{"formula": "vitreous La2Si2O7", "case": "reaction La-O + H2O → La-OH + H-O of one molecule with one La-O bond, at one 2.51 Å bond picked as typical, with the attacked La bonded to 7 O, and the leaving O to 1 Si and 2 La at angles of 97° and 136° to the bond, at the transition state", "xc": "r2SCAN+rVV10", "remark": "a learned potential made the glass; other bonds change too", "imaginary frequency ωi of the unstable mode in an otherwise rigid glass [cm^-1]": 197, "leaving-group distance d(La–O_lg) at the attacked La [Å]": 4.09, "interatomic distance from the attacked La center to the O of the reacting molecule [Å]": 2.26, "distance between the O of the molecule and the transferred H [Å]": 2.58, "distance between the leaving-group oxygen and the transferring hydrogen [Å]": 0.97}
{"formula": "amorphous phase of InGaZnO4 (270 K/ps quench)", "case": "O atom (bonded to 3 In and 1 Zn at 1.94 to 2.33 Å), defect-free quenched configuration #5", "xc": "HSE06 on r2SCAN geometries", "remark": "such values missed their lab check; a learned potential made the glass", "¹⁷O NMR quadrupolar coupling parameter C_Q [MHz]": 2.09}
{"formula": "conversion of adsorbed CH3C(O)O and adsorbed oxygen into adsorbed CH2C(O)O and adsorbed OH on Rh(111)", "xc": "optB88-vdW//rev-vdW-DF2", "remark": "the same calculation in rev-vdW-DF2 missed its lab check", "activation energy relative to the separately adsorbed reactants [eV]": 1.81}
{"formula": "anatase cell of 16 TiO2 units in which tantalum replaces 1 of the titanium atoms and nitrogen replaces 1 of the oxygen atoms", "case": "lowest-energy configuration found, zero stress, space group Pm", "xc": "DD-PBE0 on r2SCAN+rVV10 geometries", "remark": "not checked against measurements", "computed band gap [eV]": 2.99}
{"formula": "Ni2B", "sg": "I4/mcm", "xc": "DFT (r2SCAN)", "remark": "not checked against measurements", "ρ₀λ product along a (constant mean free path approximation) [×10⁻¹⁶ Ω m²]": 9.21, "ρ₀λ product along c (constant mean free path approximation) [×10⁻¹⁶ Ω m²]": 5.85, "directionally averaged resistivity–mean free path product, constant-λ approximation [×10⁻¹⁶ Ω m²]": 7.73}
{"formula": "gas-phase reaction Ga(allyl) → Ga + allyl", "xc": "a collision-limit estimate on r2SCAN-D4//PBE0-D3(BJ)", "remark": "not checked against measurements", "log10 of the upper limit to the high-pressure-limit rate constant (s⁻¹) at 200 °C": -7.5, "log10 of the upper limit to the high-pressure-limit rate constant (s⁻¹) at 300 °C": -3.4, "log10 of the upper limit to the high-pressure-limit rate constant (s⁻¹) at 400 °C": -0.5}
{"formula": "amorphous In-Ga-Zn oxide (In:Ga:Zn = 10:1:1)", "case": "Ga atom (bonded to 4 O; 3.28 Å from the defect) at an O vacancy holding two H (charge +2; as one H on metal and a hydroxyl; the missing O was bonded to 3 In; nearest metals In at 1.8 Å, In at 2.3 Å, In at 2.3 Å, In at 3.2 Å and In at 3.6 Å)", "xc": "DFT (r2SCAN)", "remark": "not checked against measurements; a learned potential made the glass; without the cell's charged background, about 0.2 eV higher per unit of positive charge; with the core hole its sign may differ", "ΔEB(Ga 1s, initial state) with respect to the pristine-film Ga average [eV]": 0.42, "change in the atom's initial-state Ga 1s binding energy on introducing the defect [eV]": 0.11}
{"formula": "bare NiSi(010), in the setting Pnma, whose b is the shortest axis", "case": "surface Ni atom (bonded to 4 Si, and to 2 C of the adsorbate; 0.2 Å above the adsorbate-free surface's top heavy atom) beside intact adsorbed aniline, coverage 0.89 per nm²", "xc": "RPBE ΔSCF on r2SCAN+rVV10 geometries", "remark": "its lab check passed, but had no case like this; the thin slab distorts; the surface is metastable, as it has a lower form", "XPS chemical shift of Ni 2p3/2 from the substrate component [eV]": -0.55}
{"formula": "one Cl atom replacing one O atom in amorphous In-Ga-Zn oxide (In:Ga:Zn atomic ratio 4:1:1)", "case": "n-type limit (EF at the CBM), references ½Cl2 and ½O2", "xc": "HISS", "remark": "a learned potential made the glass; not checked against measurements; some sites trap no further electrons", "standard deviation of the defect formation energy across sites (q = +1) [eV]": 0.52}
{"formula": "gas-phase EI fragmentation TiH2F2 + e⁻ → [TiH2F]⁺ (rearrangement ion) + F + 2e⁻", "xc": "PBE0-D3(BJ)//ωB97X-D3(BJ)", "remark": "not checked against measurements", "thermodynamic threshold (T = 0 K) [eV]": 13.44}
{"formula": "gas-phase dissociative attachment (e + Ru(CO)4(NH3) → NH3 + Ru(CO)4⁻)", "xc": "PBE0-D3(BJ)//ωB97X-D3(BJ)", "remark": "not checked against measurements", "thermodynamic threshold (T = 0 K) [eV]": -1.02}
{"formula": "vitreous AlN", "case": "one N2 molecule, lowest-energy site in one cell, centered 2.27 Å from the nearest atom of the pristine glass, shortest contact N–Al 2.11 Å", "xc": "rev-vdW-DF2 on r2SCAN+rVV10 geometries", "remark": "not checked against measurements; a learned potential made the glass; for the intact gas, which may also react with the glass; the gas is partly an ion, which semilocal DFT favours", "incorporation energy relative to the isolated gas species (negative if bound) [eV]": 2.90}
{"formula": "gaseous SnH2Br⁻", "case": "singlet, anion of: bromodihydridotin", "xc": "ωB97X-D3(BJ)", "Sn–H distance (center to ligand) [Å]": 1.785, "d(Sn–Br) [Å]": 2.662, "θ_min(Br–Sn–H) [°]": 93, "maximum Br-Sn-H angle [°]": 94, "∠H–Sn–H [°]": 92}
{"formula": "perovskite SrTiO3:Ca (5 Ca_Sr per 8 f.u.)", "case": "stress-free crystal modeled by one SQS with Pm symmetry, pseudocubic lattice constants a ≤ b ≤ c", "xc": "DFT-LDA", "remark": "the same calculation in PBEsol on the r2SCAN+rVV10 structure missed its lab check", "optical dielectric constant along the a axis": 6.30, "ε^∞_bb": 6.23, "cc component of the high-frequency dielectric tensor ε∞": 6.27}
{"formula": "P substituting for Sc at the Σ3 (112)[1-10] symmetric tilt grain boundary in L12 Al3Sc", "case": "solute coverage 1.22 atoms/nm²", "xc": "r2SCAN + Landauer transport", "remark": "this method missed its lab check on pure metals' clean boundaries; may not be converged", "RA_doped − RA_clean [fΩ m²]": 0.010, "RA [fΩ m²]": 1.79, "average probability of electron reflection [%]": 50.1, "Landauer–Büttiker conductance per unit area [×10¹⁵ S/m²]": 0.2803}
{"formula": "bare Ru(0001) surface", "case": "C atom (in C13H17HfO; bonded to 3 H and C; C-C 1.47 Å) of reacted Hf(MeCp)2Me(OMe) (split into C13H17HfO (on Ru) and CH3 (on Ru)), θ = 0.63 nm⁻²", "xc": "r2SCAN on r2SCAN+rVV10 geometries", "remark": "other products may be lower", "ground-state Bader charge of C [e]": 0.00, "Bader charge on core-ionised C, counting the hole's positive charge [e]": -1.18, "increase in the adsorbate's Bader electron population with the core hole (an overestimate of the charge transfer)": 0.56}